Simulation summary

amorphous phase of In-Ga-Zn-O with 3:1:1 cation stoichiometry, In atom (with a share of the trapped electrons; neighbours O at 2.08, 2.14 and 2.17 Å; nearest metal In at 2.93 Å; 5.39 Å from the defect) at interstitial H (charge -1; as a hydroxyl; nearest metals Ga at 2.5 Å, In at 2.6 Å, In at 2.6 Å, Ga at 2.6 Å and In at 3.1 Å); DFT-r2SCAN (remark: such values missed their lab check, which had only other elements; a learned potential made the glass; metals trap two of the electrons, and in HSE06 such forms are almost never as stable as charge +1); quadrupole coupling C_Q of ¹¹⁵In: -250 MHz; field-gradient asymmetry η: 0.48
bare a-InGaZnO4, etch step *In + *OH + HBr(g) → *In-Br + H2O(g) (HBr turning OH into H2O, with its Br going to In; once the site has reacted with 1 HBr), simulation cell with a 1.16 nm² cross-section parallel to the surface; HSE06-D3(BJ)//r2SCAN+rVV10 (remark: not checked against measurements; one patch of a glass that a learned potential made; other bonds change too; the path doesn't form the gaseous product; the reference surface relaxed to a lower form); reverse barrier (from the adsorbed products): 1.43 eV
substrate-free HfO2 film 8 cation layers thick, cut parallel to the (112) plane of the tetragonal P42/nmc crystal, Miller indices refer to a 3.6 × 3.6 × 5.2 Å cell, 3 O per 36 Å² cell on each surface replaced by 2 F each; r2SCAN+rVV10 (remark: not checked against measurements; it may have no barrier to the lower form; only metastable); surface energy (mean of both faces, relative to the crystal and free HF and H2O at 0 K): -1.0 J/m2; energy relative to the bulk monoclinic (P21/c) phase and free HF and H2O at 0 K: -147.9 meV per cation; energy above the lowest structure found for this film: 60 meV per cation; magnitude of the difference between its faces' vacuum levels: 0.05 eV
α-cristobalite SiO2(101) with 4.9 single silanols per nm², O atom (in C6H18N3O3Zr; bonded to 2 O; accepting an H bond from O) of the adsorbed product of the step O-Zr(NMe2)3* + O3 → O-Zr(NMe2)2(NMeCH2-OOOH)* (earlier: Zr(NMe2)4 binds at O-H and loses NMe2 as HNMe2), coverage 0.61 per nm²; r2SCAN ΔSCF on r2SCAN+rVV10 geometries (remark: its lab check passed, but had no case like this; the product may have lower forms); initial-state part of the O 1s shift (relative to the substrate's own line): 3.31 eV
Al2O3 (amorphous, initially bare) after O → S substitution at 9.9 nm⁻², simulation cell with a 1.11 nm² cross-section parallel to the surface; HSE06//r2SCAN+rVV10 (remark: a rebuilt layer, which a real surface needn't reach; one patch of a glass that a learned potential made; the slab may be too thin); shift of the vacuum level from the unmodified surface (against the potential deep in the slab): 1.90 eV
fourth intermediate in the aqueous cleavage of the Si-N bond of Si(NH2)2(OH)-NHSiH3 (a cluster model of silicon nitride) by OH⁻, 6 further explicit waters, etchant at 1 mol/L, associative path; at this point: adduct; ωB97M-V/SMD//B3LYP-D4; Si-N Wiberg bond order (bond to the leaving group): 0.37; intrinsic atomic orbital charge on the central Si: 1.75 e; intrinsic atomic orbital charge on the leaving N: -0.93 e
diamond cubic Si [Fd-3m, no. 227], Bi_Si defect, charge 0, spin 1/2, about Td symmetry, nucleus: Si with 4 Si at 2.36 Å, 3.86 Å from the atom with the most spin, mean of 12 alike; DD-PBE0 on HSE06 geometries (remark: the cell is far too small for this state; the isotropic part lacks core polarization); isotropic ²⁹Si hyperfine coupling a: -0.13 MHz; axial ²⁹Si hyperfine coupling b (A∥ = a + 2b): -0.57 MHz
fluorinated monoclinic ZrO2(-111), with 18.0 F per nm², reaction Zr* + 4 F* + HCl(g) → Zr vacancy + ZrF3Cl(g) + HF(g) at a top Zr atom (originally bonded to 6 F; already out on the surface, 6.4 Å from its lattice site), in a rebuilt form of the surface, 1.33 nm² cell; RPBE//r2SCAN+rVV10 (remark: r2SCAN+rVV10 missed its lab check on which materials etch; the surface has many rebuilt forms, and lower ones may exist; the surface is metastable, as it has a lower form); overall reaction energy per atom removed: 1.13 eV
4H-SiC [P6_3mc, no. 186], nearest-neighbor F_C–C_Si pair, on h-site Si and k-site C, then h-site C and h-site Si after taking an electron, spin moment 1 μB for charge -2 and 0 μB for charge -3, metastable state at charge -3; HISS (remark: one charge is never the lowest (negative U); such values missed their lab check); emission width at 0 K (hole capture at charge -3): 0.39 eV
MgZnSe2 [P-4m2, no. 115], P_i defect, alloy with an ordered atomic arrangement; DFT-HSE06; distance from the P atom to its nearest neighbour, Zn (charge +1): 2.27 Å; distance from the P atom to its nearest neighbour, Se (charge 0): 2.22 Å; distance from the P atom to its nearest neighbour, Zn (charge -1): 2.25 Å
amorphous In-Ga-Zn oxide (In:Ga:Zn = 5:1:3), In atom (bonded to 5 O; 3.67 Å from the defect) at an O vacancy (charge +2; the missing O was bonded to 2 In and 1 Ga; nearest metals In at 1.4 Å, In at 2.5 Å, Zn at 2.9 Å, Ga at 3.0 Å and Zn at 3.3 Å); HSE06 on r2SCAN geometries (remark: such values missed their lab check, which had only other elements; a learned potential made the glass; includes a lasting rearrangement of the glass); quadrupole coupling C_Q of ¹¹⁵In: 258 MHz
Mg diffusion along the coincidence interface of Cu(111) with C-terminated 3C-SiC(-1-1-1), near-coincidence 13:9 cell, rotated through 13.9°, SiC layer under -1.4% and -1.4% in-plane strain; RPBE (remark: the same calculation in r2SCAN missed its lab check; an idealized interface); migration barrier of the pair of substitutional Mg and a vacancy on Cu sites (along [-101]): 0.77 eV; migration barrier of the pair of substitutional Mg and a vacancy on Cu sites (along [1-21]): 0.77 eV
CH3O on (CH3)3CN/Mo(321) at a precoverage of 3.0 (CH3)3CN/nm², 1.67 nm² of surface per periodic cell; r2SCAN+rVV10//rev-vdW-DF2 (remark: the same calculation in rev-vdW-DF2 missed its lab check on clean surfaces; the layer has a lower arrangement that the search missed; the search may have missed a lower arrangement of the layer); formation energy (against CH4(g), H2O(g) and H2(g)): -0.73 eV
Ni2Al3 [P-3m1, no. 164], Ni2Al3-type (D5₁₃), relaxed shear on (11-20) along [0001]; RPBE (remark: the same calculation in r2SCAN missed its lab check; the indices depend on the axes' setting, which may be turned 180° about c from the usual one); ideal shear strength (first peak of the true stress): 11.6 GPa
TiN [Fm-3m], La migration by the vacancy mechanism, on Ti's site, paired with a vacancy of Ti; DFT-r2SCAN; Bader charge of La (at the transition state): 1.58 e; magnetic moment of La (at the transition state): 0 μB; relaxation volume (at the transition state): 20.3 Å³; shortest La-N distance (at the transition state): 2.27 Å
Ga2O3 (amorphous), Ga atom (with a share of the trapped electrons; neighbours O at 1.95, 1.97 and 1.98 Å; nearest metal Ga at 2.47 Å; 2.58 Å from the defect) at interstitial H (charge -1; as a hydroxyl; nearest metals Ga at 2.4 Å, Ga at 2.4 Å, Ga at 2.6 Å, Ga at 2.6 Å and Ga at 2.6 Å); DFT-r2SCAN (remark: not checked against measurements; a learned potential made the glass; metals trap two of the electrons; includes a lasting rearrangement of the glass; without the cell's charged background, about 0.2 eV higher per unit of positive charge; with the core hole its sign may differ); initial-state Ga 1s binding-energy shift (relative to its element's mean in the defect-free film): -0.01 eV; initial-state Ga 1s binding-energy shift (relative to the same atom without the defect): -0.17 eV
Ti-substituted Pca2₁ Hf0.5Zr0.5O2, 12.5% of cation sites, (001) film, 0% biaxial strain, Hf14Zr14Ti4O64 SQS cell, homogeneous polarization switching via Pbcm with O crossing the cation planes; r2SCAN+rVV10 (remark: this method missed its lab check; real films switch at far lower fields); intrinsic coercive field from the path's steepest slope (forward): 13.6 MV/cm; intrinsic coercive field from the path's steepest slope (backward): 13.7 MV/cm
CH3CH2I* → C2H5* + I* on Ir(111) precovered with 2.9 CH2CHCH2/nm², 1.03 nm² of surface per periodic cell; harmonic transition-state theory on optB88-vdW//rev-vdW-DF2 (remark: the same calculation in rev-vdW-DF2 missed its lab check on clean surfaces' barriers; the program warned about an electronic state; the layer rearranges into a higher form than its reference, and a lower one may exist; any barrier to entering the layer is left out); log10 of the reaction probability per collision from the gas (300 °C, if the layer doesn't block it): -1.6
NbB2 [P6/mmm, no. 191], diffusion of interstitial Be; DFT-r2SCAN; magnetic moment of Be (in the lowest state): 0 μB; relaxation volume (in the lowest state): 12.9 Å³; shortest Be-B distance (in the lowest state): 1.89 Å
single Cr adatom on clean AlN(10-10); HSE06//r2SCAN+rVV10 (remark: the same calculation in r2SCAN+rVV10 missed its lab check on barriers; assumes that the spin changes freely along the path); hopping diffusion barrier in the easiest direction: 0.307 eV; hopping diffusion barrier in the second easiest direction: 1.019 eV
elementary step Ru(C2H5)Cp(CO)2* → Ru(C2H4)Cp(CO)2* + H* on the Ru(10-15) surface precovered with 8.9 CO species per nm², 1.69 nm² of surface per periodic cell; r2SCAN+rVV10//rev-vdW-DF2 (remark: the same calculation in rev-vdW-DF2 missed its lab check on clean surfaces' barriers); activation barrier from the adsorbed reactant: 1.02 eV
amorphous Ta2O5, reaction Ta-O + HBr → Ta-Br + H-O of one molecule with one Ta-O bond, at one 1.9 Å bond picked for a low transition state and for a low product, with the attacked Ta bonded to 5 O, and the leaving O to 2 Ta at an angle of 147° to the bond, at the transition state; r2SCAN+rVV10 (remark: a learned potential made the glass; the attacked bond doesn't fully break); imaginary wavenumber with the rest of the glass held still: 232 cm-1; distance from the attacked Ta to the leaving O: 1.96 Å; distance from the attacked Ta to the molecule's Br: 3.20 Å; distance from the molecule's Br to the transferred H: 1.53 Å; distance from the leaving O to the transferred H: 1.48 Å
beta-Si3N4 [P6_3/m, no. 176], As_N defect, 6h N site, charge -2, As relaxed off-centre, no free-carrier scattering, 1×10²⁰ cm⁻³, direction-averaged; PBEsol (partly with r2SCAN force constants) + T-matrix and Boltzmann transport (remark: the same calculation in r2SCAN missed its lab check on dopants that give free carriers; the defect's scattering is probably a little low; may not be converged in the phonon mesh; this method makes the pure crystal's conductivity far too high; a defect's relative effect may be much too large); reduction of the lattice thermal conductivity at 300 K: 68 %
amorphous Ga-Zn-O with Ga:Zn = 1:1, O atom (bonded to 1 Ga and 2 Zn; 2.82 Å from the defect) at interstitial H (charge -1; as H on metal; nearest metals Zn at 1.6 Å, Zn at 2.2 Å, Zn at 2.4 Å, Zn at 2.8 Å and Ga at 2.8 Å); DFT-r2SCAN (remark: such values missed their lab check; a learned potential made the glass; usually not the lowest form at this charge; includes a lasting rearrangement of the glass); quadrupole coupling C_Q of ¹⁷O: 4.69 MHz; field-gradient asymmetry η: 0.42
baddeleyite (ZrO2), nearest-neighbor Ga_Zr–C_O pair, lowest formation energy configuration for each q; DFT-r2SCAN (remark: not checked against measurements); lowest principal value of the elastic dipole (positive if it expands the crystal) (charge +1, Fermi level at the valence band top): -6.4 eV; middle principal value of the elastic dipole (positive if it expands the crystal) (charge +1, Fermi level at the valence band top): -1.1 eV; highest principal value of the elastic dipole (positive if it expands the crystal) (charge +1, Fermi level at the valence band top): 10.1 eV
bare RuO2(110), ordered monolayer of the carboxylic acid C7H6O2 (R-COOH → RCOO* + H*, R = phenyl, H* on a surface anion), 3.4 molecules per nm², 2 per cell; optB88-vdW on rev-vdW-DF2 geometries (remark: not checked against measurements; r2SCAN+rVV10's magnetism here may be an artefact; without spin, though the layer may be magnetic); reaction energy per molecule (from the uncoated surface and the gas, negative if favourable): -2.79 eV
amorphous In-Ga-Zn oxide (In:Ga:Zn = 5:1:6), Zn atom (bonded to 4 O; 2.93 Å from the defect) at interstitial H (charge -1; as a hydroxyl; nearest metals In at 2.6 Å, In at 2.6 Å, In at 2.6 Å, Ga at 2.7 Å and Zn at 2.9 Å); DFT-r2SCAN (remark: not checked against measurements; a learned potential made the glass; it may ionize in a larger cell; metals trap two of the electrons, and in HSE06 such forms are almost never as stable as charge +1; includes a lasting rearrangement of the glass; without the cell's charged background, about 0.2 eV higher per unit of positive charge; with the core hole its sign may differ); initial-state Zn 1s binding-energy shift (relative to its element's mean in the defect-free film): 0.31 eV; initial-state Zn 1s binding-energy shift (relative to the same atom without the defect): 0.49 eV
Ga vacancy near the interface between SiO2 and GaN(1-100), 1.5 Å into the GaN from interface 2, at a site bonded to 4 N, Fermi level at the VBM of GaN, against α-Ga; DFT-r2SCAN (remark: one site in one model; not converged with the cell's size; not checked against measurements); formation energy (charge -3): 11.51 eV
reaction Hf(N(CH3)2)(NH3)(Cp)* → Hf(N(CH3)2)(Cp)* + NH3* on Hf/N-terminated HfN(100); r2SCAN+rVV10//rev-vdW-DF2 (remark: the same calculation in rev-vdW-DF2 missed its lab check); activation barrier from the adsorbed reactant: 0.33 eV
Ni(CH2CHCH2)2 on Cl-precovered (5.7 nm⁻²) Ni-terminated δ-Ni2Si(100), b<a<c, 1.05 nm² of surface per periodic cell; optB88-vdW//rev-vdW-DF2 (remark: the same calculation in rev-vdW-DF2 missed its lab check on clean surfaces); adsorption energy (negative if bound): -1.70 eV
amorphous In-Ga-O with In:Ga = 1:5, In atom (bonded to 6 O; 2.77 Å from the defect) at interstitial H (charge +1; as a hydroxyl; nearest metals Ga at 2.4 Å, Ga at 2.5 Å, Ga at 2.6 Å, In at 2.8 Å and Ga at 2.8 Å); HSE06 on r2SCAN geometries (remark: such values missed their lab check, which had only other elements; a learned potential made the glass); quadrupole coupling C_Q of ¹¹⁵In: -126 MHz
extra germanium atom in an interstitial position near the boundary between HfO2/SiO2 and the (001) face of Si0.75Ge0.25 strained to match silicon, 7.0 Å into the Si0.75Ge0.25 from interface 4, the lower (001) face of Si0.75Ge0.25 against SiO2, bonded to 2 Ge + 4 Si at charge +2, bonded to 3 Si at charge -2; DFT-HSE06 (remark: one site in one model); net spin moment (charge state +1): 1 μB; length of the Ge atom's shortest bond, to Si (charge state +1): 2.387 Å; intrinsic atomic orbital (IAO) charge of the Ge atom (charge state +1): 0.04 e; largest Hirshfeld spin of one atom, on Si (charge state +1): 0.30 μB